RbVSe2 in Fddd by r2SCAN+rVV10 => mean on site force constant (Rb) 22 N/m, mean on site force constant (V) 215 N/m, mean on site force constant (Se) 111 N/m
rocksalt rubidium chloride in Fm$\bar{3}$m, p-type conduction by HSE06+SOC => Seebeck coefficient at 300 K (doping 1e+18 per cm³) 740 μV/K, Seebeck coefficient at 300 K (doping 1e+19 per cm³) 542 μV/K, Seebeck coefficient at 300 K (doping 1e+20 per cm³) 348 μV/K, Seebeck coefficient at 300 K (doping 1e+21 per cm³) 179 μV/K
Zr$_{2}$O$_{9}$As$_{2}$ in C2/m, at 300 K by r2SCAN => cubic forces at classical thermal displacements percent of harmonic 15, four phonon percent of heat carrying phonons scattering 26, tunnelling percent of conductivity 15
Sr$_{3}$AsN in Pnma, at 300 K by r2SCAN+rVV10 => lattice thermal conductivity within one 100 nm grain (a) 1.3 W/(m K), lattice thermal conductivity within one 100 nm grain (b) 1.6 W/(m K), lattice thermal conductivity within one 100 nm grain (c) 1.4 W/(m K)